polonium(101̄0) [R3̄m, rhombohedral], slab thickness = 12.4 Å by HSE12 → density of electronic states g(E) within roughly 0.2 eV on either side of the Fermi level 0.222 states/eV per atom